Calculated properties

Calculations on cesium indium hydride (Cs$_{2}$InH$_{5}$) [P4/mmm] (+2% [110] uniaxial strain) with DSH yield a calculated bandgap energy of 3.75 eV.
With r2SCAN, we obtain for Mg4Pd3In [P4/mmm] (+2.4% uniaxial strain along [001]) a density of electronic states g(E) within roughly 0.2 eV on either side of the Fermi level of 0.312 states/eV per atom.
With r²SCAN-L, we obtain for CoNi5 [P4/mmm] (+1.5% biaxial strain in the (001) plane, other dimensions held) a density of electronic states g(E) within roughly 0.2 eV on either side of the Fermi level of 1.257 states/eV per atom, a spin polarization around the Fermi energy of -75.95 % and a largest local magnetic moment (spin contribution) of 1.766 Bohr magnetons.
Calculations on niobium titanium bismuth antimonide (Nb$_{2}$Ti$_{2}$BiSb) [I4mm] with r2SCAN yield a formation enthalpy of -0.16 eV atom⁻¹.
Calculations on ordered Ta$_{2.5}$Nb$_{1.5}$N$_{3}$ [C2/m] with BEEF-vdW yield a cell volume per atom of 12.0 Å3/atom.
With SevenNet-0 (machine-learned potential), we obtain for trigonal CMn2 [P-3m1, #164] a cell volume per atom of 10.3 Å3/atom.
With MACE-MPA-0 (machine-learned potential), we obtain for Ag3AsO3 [R3c] a lowest ω$_{opt}$(Γ) (< 0 if imaginary) of 31.49 cm-1.
Calculations on intermetallic Ti$_{8}$Cr [I4/mmm] with r2SCAN (remark: doubtful: it includes the strain energy of another functional's geometry) yield a formation enthalpy of 0.15 eV atom⁻¹.
With rVV10, we obtain for C14H14N4O4 [P-1] (-1.5% biaxial strain in the (001) plane) (remark: doubtful) a m$_{e}$* of 4.47 mₑ.
With PBEsol, we obtain for lead hexafluorozirconate [Cmme] (remark: doubtful: two programs disagree under PBEsol) an optical constant k at λ = 193 nm of 0.441.
Calculations on intermetallic TaCu$_{3}$ [Fm-3m] with PET-OMAD-S (machine-learned potential) yield a stiffness matrix element C44 of 91.13 GPa and a ν (Hill average) of 0.407.
Calculations on barium palladium antimonide (BaPd$_{2}$Sb$_{2}$) [C2/m] (external pressure of 3 GPa) with r2SCAN yield a cell volume per atom of 23.9 Å3/atom.